Task: estimate the r²SCAN result for Sr on Hf's site in monoclinic HfO2 (space group P21/c) (charge -2).
Answer: Bader charge of one O atom 2.3 Å from the defect center (lower value of the 2 types at that distance) -1.34 e, mean Bader charge on the 2 O atoms in the higher-valued of 2 groups at 2.3 Å from the defect centre -1.28 e, O Bader charge averaged over 2 atoms of the type with the lower signed value among 2 types 2.4 Å from the defect center -1.34 e, O QTAIM charge (single atom, 2.4 Å from the defect centre, higher-valued of 2 site types there) -1.28 e, QTAIM charge of a single O atom 2.5 Å away from the defect centre -1.35 e and QTAIM charge of a single Hf atom 3.3 Å away from the defect centre 2.62 e

Task: estimate the r2SCAN on r2SCAN+rVV10 geometries result for a surface O atom (bonded to Si, and to Hf of the adsorbate; 0.3 Å below the adsorbate-free surface's top heavy atom; one of 2 alike) beside the adsorbed product of the step O-H* + O-Hf(OH)3* → (O)2Hf(OH)2* + H2O (earlier: HfCl4 binds at O-H and loses Cl as HCl, then H2O replaces the grafted group's Cl with OH, releasing HCl (three times)) on amorphous SiO2 with 4.1 OH per nm² (coverage 0.69 per nm²) (remark: one small patch, and a learned potential made the glass; the surface is metastable, as it has a lower form; the product may have lower forms).
Answer: net Bader charge of the oxygen atom in the ground state -1.48 e, O Bader charge (core-hole state, incl. hole charge) -0.83 e and max–min spread in initial-state O 1s chemical shifts among like atoms 0.12 eV